Compound & Method & ΔH$_{rxn}$ at 298 K [kJ/mol] \\
\hline
vapor-phase SiF$_2$ insertion into a bond of Sn(CH$_3$)$_4$ producing Sn(SiF$_2$CH$_3$)(CH$_3$)$_3$ & CCSD(T)//ωB97X-D3(BJ) & -169.5 \\